According to r²SCAN, a Hg-for-Au substitution in monoclinic ZrAuGe₂ in C2/m (1-in-8 replacement) has a density of states within about 0.4 eV of the Fermi energy of 0.403 states/eV per atom.
At the PBEsol level, trigonal AgZnIn in P3m1 shows a density of states within about 0.4 eV of the Fermi energy of 0.316 states/eV per atom.
At the LDA level, a W-for-Mo substitution in hexagonal MoRu₅ in P6̄m2 (16.7% W-doped) shows a density of states within about 0.4 eV of the Fermi energy of 0.918 states/eV per atom.
According to HSE12s, a neutral Au antisite on the Ru site in tetragonal Sc₃Ru₂Au in P4/mmm (cell size N_atoms = 24) has a density of states within about 0.4 eV of the Fermi energy of 0.378 states/eV per atom.
At the TASK level, a neutral Mg antisite on the Sc site in tetragonal Mg₇Sc in I4/mmm (cell size N_atoms = 72) shows a density of states within about 0.4 eV of the Fermi energy of 0.441 states/eV per atom.
At the SOGGA level, Zr substituting for Np in NpAl2 in Fd-3m (1 in 8) shows a density of states within about 0.4 eV of the Fermi energy of 1.770 states/eV per atom, a spin polarization P close to the Fermi level of 66.21 %, a total spin moment ms of the cell of 29.37 μ_B and a max. atomic spin moment ms of 3.812 μ_B.
According to r2SCAN+SOC, B substituting for Si (site 1 of 6) in SnSi6C4Ge3 in P1 (1 in 18) has a density of states within about 0.4 eV of the Fermi energy of 0.108 states/eV per atom.
According to HISS, an In-for-Ge substitution in tetragonal MgLu₂Ge₂ in P4/mbm (1-in-12 replacement) has a density of states within about 0.4 eV of the Fermi energy of 0.233 states/eV per atom.
According to HISS, monoclinic FePd₆Zn₅ in C2/m has a density of states within about 0.4 eV of the Fermi energy of 0.185 states/eV per atom, a spin polarization P close to the Fermi level of -1.49 % and a max. atomic spin moment ms of 3.635 μ_B.
At the HSE06 level, a La-for-Nb substitution in hexagonal Nb₃S₄ in P6₃/m (8.33% La-doped) shows a density of states within about 0.4 eV of the Fermi energy of 0.198 states/eV per atom.
According to r²SCAN, cubic quadruple perovskite CaMn₇O₁₂ (remark: not the ground state) has a density of states within about 0.4 eV of the Fermi energy of 0.150 states/eV per atom, a spin polarization P close to the Fermi level of 99.86 % and a max. atomic spin moment ms of 3.559 μ_B.
According to r2SCAN+SOC, a neutral B interstitial in Ag6Zn6Sn in C2/m (26-atom cell) has a density of states within about 0.4 eV of the Fermi energy of 0.240 states/eV per atom.
According to rev-vdW-DF2, monoclinic AgPd₁₁Cu₄B₂ in Pm (dopants on mutually distant sites) (remark: doubtful: the cells may differ in a second way, such as a distortion that only some of them made, so their differences needn't come from the stated change) has a density of states within about 0.4 eV of the Fermi energy of 0.497 states/eV per atom.
According to HSE06, a W-for-Mo substitution (4-fold site) in rhombohedral MoRuCoSi₃ in R3m (1-in-6 replacement) has a density of states within about 0.4 eV of the Fermi energy of 0.252 states/eV per atom.
According to BEEF-vdW, a Fe-for-Pd substitution in cubic Pd₃In in Pm3̄m (1-in-24 replacement) has a density of states within about 0.4 eV of the Fermi energy of 0.652 states/eV per atom, a spin polarization P close to the Fermi level of -16.54 %, a total spin moment ms of the cell of 4.407 μ_B and a max. atomic spin moment ms of 3.242 μ_B.
At the PBEsol level, a Hf-for-Ti substitution in rhombohedral MgTi₃N in R3̄m (1-in-21 replacement) shows a density of states within about 0.4 eV of the Fermi energy of 0.716 states/eV per atom.
According to PBEsol, a K-for-Sr substitution in cubic ordered Sr₀.₁₂₅Ca₀.₈₇₅ in Fm3̄m (1-in-4 replacement) has a density of states within about 0.4 eV of the Fermi energy of 1.222 states/eV per atom.
At the PBEsol level, a Mn-for-Si substitution (site 1 of 2) in Fe2P-type palladium silicide (16.7% Mn-doped) shows a density of states within about 0.4 eV of the Fermi energy of 0.347 states/eV per atom, a spin polarization P close to the Fermi level of 10.83 %, a total spin moment ms of the cell of 4.584 μ_B and a max. atomic spin moment ms of 3.925 μ_B.
At the PBEsol level, Sc substituting for Ti in D019 Ti3In in P63/mmc (1 in 18) shows a density of states within about 0.4 eV of the Fermi energy of 1.288 states/eV per atom.
According to SOGGA, a neutral Ga vacancy defect in orthorhombic V₃GaN in Cmcm (cell size N_atoms = 30) has a density of states within about 0.4 eV of the Fermi energy of 0.828 states/eV per atom.
At the r2SCAN+SOC level, tetragonal SrAg₂GeSi in I4mm shows a density of states within about 0.4 eV of the Fermi energy of 0.300 states/eV per atom.
According to r²SCAN, W4C3Si in P63/mmc has a density of states within about 0.4 eV of the Fermi energy of 0.551 states/eV per atom.
At the r²SCAN level, a neutral Ni vacancy defect (13-fold site) in monoclinic Ni₅As₂ in C2/c (cell size N_atoms = 28) shows a density of states within about 0.4 eV of the Fermi energy of 0.643 states/eV per atom.
According to PBEsol, S substituting for Br in ThPo2Br2 in C2/m (1 in 12) has a density of states within about 0.4 eV of the Fermi energy of 0.195 states/eV per atom.
According to HSE06, tetragonal LaRhP in I4₁md has a density of states within about 0.4 eV of the Fermi energy of 0.423 states/eV per atom.
At the LDA level, a Bi-for-Sb substitution in hexagonal Pd₂InSb in P6̄m2 (1-in-8 replacement) shows a density of states within about 0.4 eV of the Fermi energy of 0.489 states/eV per atom.
At the r2SCAN-L level, a neutral Ag interstitial in LaAgGa2Al in I-4m2 (25-atom cell) shows a density of states within about 0.4 eV of the Fermi energy of 0.268 states/eV per atom.
At the r2SCAN+SOC level, tetragonal MoWB in P4/mbm shows a density of states within about 0.4 eV of the Fermi energy of 0.539 states/eV per atom.
According to r2SCAN+SOC, a neutral Au vacancy in AuAg2In in P-3m1 (36-atom cell) (remark: doubtful) has a density of states within about 0.4 eV of the Fermi energy of 0.275 states/eV per atom.
At the HSEsol level, a neutral Ge antisite on the As site in hexagonal La₂Ni₂GeAs in P6̄m2 (cell size N_atoms = 24) shows a density of states within about 0.4 eV of the Fermi energy of 0.487 states/eV per atom.
According to LDA, Pt substituting for Pd (next to 4 Au and 8 Pd) in Pd5Au2Cu in I4/mmm (1 in 20) has a density of states within about 0.4 eV of the Fermi energy of 1.107 states/eV per atom.
According to WC, tetragonal La₂Pt₃NiGa₄ in P4̄m2 has a density of states within about 0.4 eV of the Fermi energy of 0.702 states/eV per atom.